* MgCePt2P2 [P-3m1]: PET-OMat-S (machine-learned potential) lowest optical phonon frequency at Γ (imaginary shown as negative) 59.55 cm⁻¹
* TiZr4S5 [C2/m, #12]: SevenNet-0 (machine-learned potential) lowest optical phonon frequency at Γ (imaginary shown as negative) 30.12 cm⁻¹
* AlRhSr2 [R3m, #160]: PET-OMat-S (machine-learned potential) lowest optical phonon frequency at Γ (imaginary shown as negative) 98.94 cm⁻¹
* Li2HCl [R-3m]: GGA-PBEsol lowest optical phonon frequency at Γ (imaginary shown as negative) 231.3 cm⁻¹
* CoUSb [F-43m, #216]: MACE-MPA-0 (machine-learned potential) lowest optical phonon frequency at Γ (imaginary shown as negative) 145.8 cm⁻¹
* Ni2TaW5 [P-4m2, #115]: EAM (force field) lowest optical phonon frequency at Γ (imaginary shown as negative) 95.84 cm⁻¹
* NbRhNi2 [P4/mmm]: GGA-PBEsol lowest optical phonon frequency at Γ (imaginary shown as negative) 150.0 cm⁻¹
* CrCoRbF6 [P312, #149]: GGA-PBEsol lowest optical phonon frequency at Γ (imaginary shown as negative) 69.65 cm⁻¹
* C34H20F4O2 [P-1, #2], at 1.5 GPa: r²SCAN+D3(BJ) lowest optical phonon frequency at Γ (imaginary shown as negative) 64.22 cm⁻¹
* Ni5Al7 [Amm2]: MACE-MPA-0 (machine-learned potential) lowest optical phonon frequency at Γ (imaginary shown as negative) 76.67 cm⁻¹
* SmAg2Zn [R-3m]: MACE-MPA-0 (machine-learned potential) (remark: doubtful: it relaxed to a cell whose proportions differ from the given one's by over 8%) lowest optical phonon frequency at Γ (imaginary shown as negative) 24.77 cm⁻¹
* Pd4Ag2ZnCd [P4/mmm]: HSE lowest optical phonon frequency at Γ (imaginary shown as negative) 68.64 cm⁻¹
* CoFe3V2 [P63/mmc, #194]: MACE-MPA-0 (machine-learned potential) lowest optical phonon frequency at Γ (imaginary shown as negative) 66.45 cm⁻¹
* Ti2ScB6 [P6/mmm, #191]: SevenNet-l3i5 (machine-learned potential) lowest optical phonon frequency at Γ (imaginary shown as negative) 205.1 cm⁻¹
* AlNiAsSe [R3m, #160]: r²SCAN lowest optical phonon frequency at Γ (imaginary shown as negative) 61.86 cm⁻¹
* Co5Ta4Ti [P4/mmm, #123]: GGA-PBEsol lowest optical phonon frequency at Γ (imaginary shown as negative) 46.93 cm⁻¹
* GaCuSeTe [R3m, #160]: PET-OMat-S (machine-learned potential) lowest optical phonon frequency at Γ (imaginary shown as negative) 40.39 cm⁻¹
* SnCs2F6 [Fm-3m, #225]: GGA-PBEsol lowest optical phonon frequency at Γ (imaginary shown as negative) 46.70 cm⁻¹
* Sn2Mg4STe5 [P3m1, #156]: GGA-PBEsol lowest optical phonon frequency at Γ (imaginary shown as negative) 35.12 cm⁻¹
* Sc4PdAg2Ga [R-3m]: MACE-MPA-0 (machine-learned potential) lowest optical phonon frequency at Γ (imaginary shown as negative) 49.60 cm⁻¹
* Al3GaIn3Sb7 [R3m, #160]: PET-OMAD-S+D3(BJ) (machine-learned potential) lowest optical phonon frequency at Γ (imaginary shown as negative) 22.33 cm⁻¹
* RuPt2CoFe6 [P4mm, #99]: SevenNet-0 (machine-learned potential) lowest optical phonon frequency at Γ (imaginary shown as negative) 45.86 cm⁻¹
* CSe2 [Pa-3, #205], at 6 GPa: vdW-DF2 lowest optical phonon frequency at Γ (imaginary shown as negative) 40.10 cm⁻¹
* CdZnTe2 [R3m], -1% biaxial strain in the (0001) plane: bond-order (force field) lowest optical phonon frequency at Γ (imaginary shown as negative) 61.74 cm⁻¹